Calculated properties

Calculations on neutral interstitial titanium in orthorhombic Ti4N3 (Cmmm) (28-atom cell, N-rich) with PET-OMAD-S (machine-learned potential) yield a formation energy E_f of 10.21 eV.
With optB88-vdW, we obtain for the (100) surface of BaRuZnP (P4/nmm) (7.9 Å film) (remark: doubtful: it includes the strain energy of another functional's geometry) a surface energy γ of 0.92 J/m2.
With r2SCAN+D3(BJ), we obtain for a sheet of rhombohedral NbS2H (R3m) (4 layers) (remark: doubtful) a CBM depth below vacuum of 4.38 eV.
With PET-OMat-S (machine-learned potential), we obtain for hexagonal Ba2SrCl6 (P-62m) an elastic tensor component C44 of 16.56 GPa and a Hill-averaged Poisson ratio of 0.314.
In experiments on undoped CuGaTe2 (chalcopyrite, I-42d), the band gap is 1.23 eV. With HSE06 hybrid DFT, we obtain for a phosphorus-on-copper substitution in chalcopyrite copper gallium telluride (I-42d) (1 in 8) a theoretical largest spacing between adjacent energy levels near the Fermi level of 0.738 eV and a theoretical energy gap between occupied and unoccupied states of 0.738 eV.
With r2SCAN+D3(BJ)+SOC, we obtain for a neutral vacant aluminum site in orthorhombic LaInAl (Pnma) (24-atom cell, from the pure elements) (remark: doubtful: it includes the strain energy of another functional's geometry) a formation energy E_f of 1.31 eV.
With DFT (PBEsol), we obtain for a sulfur-on-oxygen substitution in rhombohedral Ca2BiSbO6 (R-3) (2.38% S) a unit-cell parameter a of 5.870 Å, a unit-cell parameter c of 14.18 Å, a d_avg (doped site to nearest atom) of 2.438 Å and a volumetric strain based on volume per atom of 0.904 %.
Calculations on monoclinic AlInBi4Se8 (P2/m) with HSE06 hybrid DFT yield a theoretical band gap Eg of 0.00 eV.